First-principles data

PBEsol predicts that Ti2ZrCaO7 [C2] has a hole effective mass (harmonic mean over directions) of 1.975 m_0, an arithmetic mean of the Voigt and Reuss shear moduli of 37.35 GPa, a VRH-averaged elastic modulus E of 101.6 GPa, a Poisson's ratio from the Hill-averaged bulk and shear moduli of 0.361 and a polycrystalline longitudinal elastic wave velocity vl of 6.823 km s⁻¹.
HSE06 gives Tl2MoNaF6 [Fm-3m] (+1% biaxial strain parallel to (111)) a net magnetization of 0.30 μB per atom.
HSE06 predicts that AlInLa [P63/mmc] (remark: doubtful: it relaxed to a cell whose proportions differ from the given one's by over 8%) has a mean atomic volume of 26.5 Å^3/atom.
HSE12s predicts that Zn4MgSe3Te2 [Cm] (+1% biaxial strain parallel to (001)) has a computed E_gap of 2.31 eV.
PBEsol gives AsTaO4 [Pnc2] a highest zone-center phonon frequency of the computed cell of 815.9 1/cm.
PBEsol gives SrHOI [P63mc] (-3% biaxial strain parallel to (0001)) a strain energy of 10.45 meV/atom and a mean in-plane stress (negative in compression) of -2.666 GPa.
rVV10 predicts that MgYNS [R-3m] has a mean atomic volume of 18.5 Å^3/atom.
rVV10 gives WTiMo2Te8 [Pmm2] (remark: without LO-TO splitting) a highest optical phonon frequency at Γ of 265 1/cm.
PBEsol predicts that Cu2PtTi [P4/mmm] has an incompressibility of 185 GPa.
r²SCAN+D3(BJ)+SOC predicts that α-O [C2/m] (at 3 GPa) has a maximum local spin moment of 0.830 μ_B and a maximum absolute local orbital moment of 0.001 μ_B.
r²SCAN0 predicts that ZnSnTe2 [R3m] has a computed lowest direct bandgap of 1.212 eV.
PBEsol+D3(BJ)-ATM gives Al3BPAsSb2 [Amm2] (remark: without LO-TO splitting) a highest optical phonon frequency at Γ of 535 1/cm.